Calculated properties

O₅Tl₄W (space group I4, tetragonal)
functional: HSE06 hybrid DFT
calculated band gap: 2.5 eV

B21O24N5 (space group R32)
functional: HSE06 hybrid DFT
calculated band gap: 6.3 eV

delafossite CuO₂Pr
functional: r2SCAN+rVV10
remark: 4f levels left out
calculated band gap: 2.5 eV

BaH₆Ru₂ (space group Fd3̄m, cubic)
functional: r2SCAN meta-GGA
calculated band gap: 0.7 eV

YWB4 (space group Pbam)
functional: HSE06 hybrid DFT
calculated band gap: 0.4 eV

NF3 (space group Pnma)
functional: HSE06+D3
calculated band gap: 9.4 eV

Ge₈SZn (space group Imm2, orthorhombic)
functional: HSE06 hybrid DFT
calculated band gap: 0.8 eV

CsI₂K (space group R3̄m, rhombohedral)
functional: G0W0 with spin-orbit coupling
calculated band gap: 6.1 eV

MgNa₂S₄Zr (space group P2/m, monoclinic)
functional: r2SCAN meta-GGA
calculated band gap: 1.4 eV

MoNb₃ (space group Fm3̄m, cubic)
functional: r2SCAN meta-GGA
calculated band gap: 0.0 eV

Cs₄Se₄V (space group I4₁/acd, tetragonal)
functional: HSE06 hybrid DFT
calculated band gap: 1.6 eV

β-In2Se3 (space group R-3m)
functional: HSE06 hybrid DFT
calculated band gap: 0.4 eV
expt.: band gap = 1.31 eV (β)

FLi₃O₂ (space group P6₃/mmc, hexagonal)
functional: HSE06 hybrid DFT
calculated band gap: 4.9 eV

BaGe₂N₅P (space group P2₁2₁2₁, orthorhombic)
functional: HSE06 hybrid DFT
calculated band gap: 3.8 eV

CdSb₂ (space group Pna2₁, orthorhombic)
functional: HSE06 hybrid DFT
calculated band gap: 1.2 eV

Cs₂Hg₂Te₄Zn (space group Ibam, orthorhombic), start: HSE06
functional: GW (G₀W₀@HSE06)
calculated band gap: 2.4 eV